formula, symmetry, system, method, remark, result
cubic boron arsenide, -, O(As), G0W0 from r²SCAN + r²SCAN relaxation energies, not converged with the cell's size; not checked against measurements, (+/0) donor level above the valence band 0.59 eV
RhSi, Pnma, "interstitial O, most stable site, O taken from O2 gas", RPBE on rescaled r²SCAN geometries, not checked against measurements, dissolution energy neglecting zero-point vibrations 0.64 eV; E_sol incl. r2SCAN ZPE 0.68 eV